linear response in PBEsol predicts that Be4CoSi [F-43m, cubic] has an electron-phonon coupling λ of 0.41.